Computed values

DFT (r2SCAN) predicts that an O atom (bonded to 1 Ga and 2 Zn; 3.47 Å from the defect) at interstitial H (charge +1; as a hydroxyl; nearest metals Ga at 2.3 Å, Zn at 2.5 Å, Zn at 2.6 Å, Ga at 2.6 Å and Zn at 2.8 Å) in amorphous phase of InGaZnO4 (270 K/ps quench) (remark: not checked against measurements; a learned potential made the glass; includes a lasting rearrangement of the glass; without the cell's charged background, about 0.2 eV higher per unit of positive charge; with the core hole its sign may differ) has an initial-state O 1s binding energy relative to the average for oxygen in the defect-free film of 0.14 eV and an initial-state O 1s core-level binding energy shift relative to the same atom in the defect-free structure of -0.02 eV.